DFT results

Compound  Space group  Case  Method  Energy of adsorption of OH from the D4-corrected HSE06 hybrid functional [eV]
Pt2Zr(001) surface  Pnma  -  the study of adsorption in HSE06+D4 (starting from r2SCAN's structures)  -1.96
GdCuO2  R-3m  (01-12) surface  the study of adsorption in HSE06+D4 (starting from r2SCAN's structures)  0.22
CeZnMoO6  P21212  (001) surface, slab: large  the study of adsorption in HSE06+D4 (starting from r2SCAN's structures)  2.29
HfSrO3(001) surface  Pnma  slab: large  the study of adsorption in HSE06+D4 (starting from r2SCAN's structures)  0.91
calcite-type CrBO3(10-14) surface  -  slab: large  the study of adsorption in HSE06+D4 (starting from r2SCAN's structures)  1.01
Tm2Ca3Ge3O12(110) surface  Ia-3d  -  the study of adsorption in HSE06+D4 (starting from r2SCAN's structures)  0.41
ramsdellite TiO2  Pnma  (001) surface  the study of adsorption in HSE06+D4 (starting from r2SCAN's structures)  2.09
pyrophanite (TiMnO3)  -  (0001) face, slab: large  the study of adsorption in HSE06+D4 (starting from r2SCAN's structures)  0.61
Bi2Si3O9(0001) surface  P63/m  slab: large  the study of adsorption in HSE06+D4 (starting from r2SCAN's structures)  2.53
MgNiZrTi3O10  P2/m  (011) surface, slab: large  the study of adsorption in HSE06+D4 (starting from r2SCAN's structures)  1.32
Pb5O8(100) surface  C2/m  slab: large  the study of adsorption in HSE06+D4 (starting from r2SCAN's structures)  2.31
NiMg4Cu4O9(010) surface  Cm  -  the study of adsorption in HSE06+D4 (starting from r2SCAN's structures)  1.34